| Compound | Space group | Case | Theory | Remark | Result |
|---|---|---|---|---|---|
| CaGd₂BeAl₂Si₂O₁₂ | I4₁/acd, no. 142 | - | DFT-HSE06 | the magnetic order is undecided | magnetic moment per atom 0.00 μ_B/atom |
| Hf₃OTe₂ | Immm, no. 71 | spin-unpolarized | r²SCAN+rVV10 | - | mean atomic volume 21.5 Å³/atom |
| Sc₁₅VRu₈OsPt₇(213̄1) | R3m, no. 160 | - | DFT-PBEsol | - | surface energy 2.10 J/m^2 |
| AuAl₁₅Ti₈O₄₀ | Pm, no. 6 | - | DFT-HSE06 | - | formation enthalpy -3.00 eV per atom |
| Gd₂HfO₅ | Cmcm, no. 63 | - | DFT-HSE06 | - | calculated minimum direct energy gap 5.59 eV; calculated fundamental gap including spin–orbit effects 5.41 eV |
| Sn₃O₄F₄ | C2/c, no. 15 | - | r²SCAN+rVV10 | - | B0 55 GPa |
| Li3CuO3 | P42/mnm | - | r²SCAN+rVV10 | - | formation enthalpy -1.65 eV per atom |
| ScPt₇(111) | Fm3̄m, no. 225 | - | DFT-r2SCAN | - | surface energy 1.65 J/m^2 |